Simulation summary

Calculations on a Mg_{Sn} center in rutile SnO₂ (charge +1, spin 3/2, about Cs symmetry, nucleus: Sn with 6 O at 2.00 to 2.18 Å, 2.18 Å from the atom with the most spin, mean of 2 alike) with r2SCAN on HSE06 geometries (remark: a lower, rearranged state exists; the ground state is unsure; the isotropic part lacks core polarization) yield an isotropic ¹¹⁹Sn hyperfine coupling a of 48.6 MHz and an axial ¹¹⁹Sn hyperfine coupling b (A∥ = a + 2b) of 1.98 MHz. With r2SCAN on HSE06 geometries, we obtain for Sn on Si's site next to interstitial Fe in diamond cubic Si (Fd-3m) (charge +1, spin 3/2, about C2v symmetry, nucleus: Sn with 4 Si at 2.53 to 2.61 Å and 1 Fe at 2.76 Å, part of the defect, 2.76 Å from the atom with the most spin) (remark: the isotropic part lacks core polarization) an isotropic ¹¹⁹Sn hyperfine coupling a of -37.1 MHz and an axial ¹¹⁹Sn hyperfine coupling b (A∥ = a + 2b) of -30.9 MHz. With r2SCAN on HSE06 geometries, we obtain for the (V_{Ga}–Sn_{Ga}) defect complex in ZnGaInO₄ (P2/m) (Ga and Zn ordered in rows, charge -1, spin 1/2, about C1 symmetry, nucleus: Sn with 5 O at 1.94 to 2.06 Å, part of the defect, 4.01 Å from the atom with the most spin) (remark: this charge is never the stable one; the isotropic part lacks core polarization) an isotropic ¹¹⁹Sn hyperfine coupling a of 8.79 MHz and an axial ¹¹⁹Sn hyperfine coupling b (A∥ = a + 2b) of 0.43 MHz.